Computed values

anti-Ruddlesden-Popper Sr4P2O
functional: r2SCAN+rVV10 and r2SCAN
main Raman peak position: 86 1/cm
percentage share of the strongest Raman line in the spectrum's area: 43
scattering efficiency of the strongest Raman-active phonon: 190 ×10⁻⁹ per cm per sr
combined scattering efficiency of all Raman-active modes: 450 ×10⁻⁹ per cm per sr
average ion-clamped dielectric constant: 6.33

Al1 Ba2 S5 Y1 in Cmc2_1
functional: r2SCAN+rVV10 and r2SCAN
elastic constant C11: 105 GPa
elastic constant C12: 30.1 GPa
elastic constant C13: 34.0 GPa
elastic constant C22: 62.1 GPa
elastic constant C23: 36.5 GPa
elastic constant C33: 64.5 GPa